DFT results

| Crystal | Space group | Case | Functional | Remark | Result |
|---|---|---|---|---|---|
| beta-Ga₂O₃ | C2/m, No. 12 | complex of calcium on the gallium site and an oxygen vacancy, charge +2, spin 1/2, on the Ga site with 4 O at a mean 1.84 Å and the O site with 3 Ga at a mean 1.91 Å, about C1 symmetry, nucleus: O with 3 Ga at 1.85 to 1.99 Å, 2.58 Å from the atom with the most spin | HSE06 | - | isotropic hyperfine parameter a for ¹⁷O -26.0 MHz; ¹⁷O anisotropic hfi parameter (A∥ − a)/2 -20.0 MHz; ¹⁷O quadrupole coupling constant 3.62 MHz; η 0.10; net unpaired spin inside the atomic Voronoi polyhedron 0.114 electrons; spin-up minus spin-down s occupation in the atom's PAW sphere 0.004 electrons |
| entrance-channel complex of the gas-phase AlH₂F + BH₃ → AlH₃ + BH₂F exchange reaction | - | singlet spin state | PBE0-D3(BJ)//ωB97X-D3(BJ) | not checked against measurements | relative enthalpy at 298 K (vs. separated reactants) -176.8 kJ/mol |
| fluorinated ZnO(101̄0) in the wurtzite structure, 11.9×10¹⁴ F/cm² | - | ligand transfer F* + TiBr4 → Br* + TiFBr3, which hands Br to a top Zn atom (originally bonded to 4 F and 1 O), 1.34 nm² surface cell | rev-vdW-DF2//r2SCAN+rVV10 | not checked against measurements; a ligand has nearly transferred in the adsorbed state; the surface is metastable, as it has a lower form | E_ads of the reactant prior to reaction (more negative = stronger binding) -0.98 eV |
| the reaction SiICH3* → SiCH3* + I* on Si-terminated C49-TiSi2(021) (axes a < c < b) | - | - | harmonic transition-state theory on rev-vdW-DF2 | this method missed its lab check on barriers; only an estimate, as no saddle converged | 200 °C forward rate constant, log10(k/s⁻¹) 11.4; 300 °C forward rate constant, log10(k/s⁻¹) 11.6; 400 °C forward rate constant, log10(k/s⁻¹) 11.8; 300 °C reverse rate constant per site at unit coverages, log10(k/s⁻¹) 4.6 |